| compound | space group | method | mean atomic volume [A^3/atom] |
|---|---|---|---|
| LuLiSe2 | R-3m | HSE | 22.2 |